DFT results

r2SCAN predicts that cubic Hf₄Fe₇Ge₆ in No. 229 has a DOS at the Fermi level of 0.45 per eV per atom.
r2SCAN+rVV10 predicts that rhombohedral Tl₃Ce₃PaSe₈ in No. 166 has a calculated minimum vertical gap between the valence and conduction bands of 0.66 eV and a calculated energy gap including spin-orbit interaction of 0.43 eV.